Calculated properties

1. AlTaO4 (#60): r2SCAN meta-GGA one-dimensional r.m.s. amplitude of vibration of aluminum atoms at 298 K 0.057 Å, one-dimensional r.m.s. amplitude of vibration of tantalum atoms at 298 K 0.050 Å, one-dimensional r.m.s. amplitude of vibration of oxygen atoms at 298 K 0.063 Å
2. FeNi4 (#87): DFT (PBEsol) current-weighted carrier mean free path ℓ (300 K) 67 nm, spin polarisation of the current towards the majority spin 96 %
3. Ag2BeSnSe4 (#121), 300 K: r2SCAN+rVV10 lattice heat conductivity 0.91 W m-1 K-1, κL (isotopically pure) 0.92 W m-1 K-1, lattice thermal conductivity of a polycrystal with 100 nm grains 0.77 W m-1 K-1, lattice contribution to the thermal diffusivity 0.57 mm²/s, isochoric volumetric heat capacity 1.60 MJ/(m³ K), mode-heat-capacity-weighted average anharmonic linewidth as a percentage of frequency 5.9
4. Cd3ZnO4 (#31), holes in the valence band: r2SCAN + spin-orbit coupling (remark: The undoped crystal's own electrons and holes change the coefficient by 10 μV/K or more up to 10¹⁸ per cm³ at 300 K, up to 10¹⁹ at 600 K and up to 10²⁰ at 900 K, and the second set's often at heavier doping and lower temperature too. Those values, of which some even have their sign reversed, hang on the gap, and on giving electrons and holes the same relaxation time. r2SCAN usually makes a gap too narrow. HSE06 gives these bands a gap of 1.29 eV) thermoelectric power at 900 K and a carrier density of 1e+18 cm⁻³ -136 μV/K, thermoelectric power at 900 K and a carrier density of 1e+19 cm⁻³ -95 μV/K, thermoelectric power at 900 K and a carrier density of 1e+20 cm⁻³ 295 μV/K, thermoelectric power at 900 K and a carrier density of 1e+21 cm⁻³ 203 μV/K
5. Ca4As2Te (Fd-3m), at 600 K: r2SCAN+rVV10 median free path ℓ of the phonons that carry heat 12 nm, median group speed of heat-conducting phonon modes 1.9 km s⁻¹, median heat-carrier lifetime 6.2 ps
6. LaScSe3 (#62), 300 K: r2SCAN+rVV10 phonon thermal conductivity along the a axis 1.2 W m-1 K-1, lattice thermal conductivity along the b axis 2.4 W m-1 K-1, κL,c 1.2 W m-1 K-1
7. Lu7YO12 (I212121): r2SCAN meta-GGA wavenumber of the most intense infrared band 291 cm-1, intensity of the strongest infrared line 2103 km/mol, sum of IR intensities 14947 km/mol, max. polar LO freq. 618 cm-1
8. Ag2SiF6 (#12): r2SCAN meta-GGA electron Fröhlich parameter αe 4.06, electron polaron binding energy 155 meV, polaron mass for electrons 1.4 m₀, αh 14.5, average ħω_LO 36 meV
9. Sc3IrO6 (R-3): r2SCAN meta-GGA calculated lowest direct energy gap with spin–orbit effects 2.35 eV
10. CuCdGaS3 (#8): HSE06 + spin-orbit coupling Seebeck coefficient along the maximum-conductivity direction at zero doping and T = 900 K -176 μV/K, intrinsic Seebeck coefficient along the second most conductive axis at 900 K -645 μV/K, Seebeck coefficient S of the undoped material at 900 K along the principal axis of lowest conductivity -825 μV/K
11. Ag2PtF8 (C2/m): r2SCAN and HSE06 static dielectric constant κ 6.8
12. W3MoSe4S4 (P3m1): r2SCAN+rVV10 and r2SCAN maximum longitudinal piezoelectric coefficient e33* 0.05 C m⁻², longitudinal piezoelectric d constant maximised over direction 0.3 pC/N, maximum shear piezoelectric charge constant 0.5 pC/N, absolute hydrostatic piezoelectric constant dh 0.0 pC/N, effective g33 along the optimum direction 2.0 mV m/N, max. thickness-mode k² 0.0 %